At the RPBE level, Ti4VTe4 (110) (#87) shows an adsorption energy of H by RPBE of 0.49 eV.
According to BEEF-vdW, SrCa2Pd (#63) has a formation energy of -0.43 eV per atom.